* BaPdIn$_{2}$Si (#107): r2SCAN R at λ = 450 nm 55 %, R at λ = 550 nm 57 %, R at λ = 633 nm 53 %, R at λ = 650 nm 53 %
* TlHP$_{2}$O$_{7}$ (#14): r2SCAN m$_{e}$* (DOS) 0.56 m_0, electron effective density of states (Nc) at 300 K 1e+19 per cm³, energy separation between the two lowest conduction bands 1.12 eV, hole effective mass 8.3 m_0, m*$_{DOS}$,h 14 m_0, effective valence band density of states (300 K) 1.4e+21 per cm³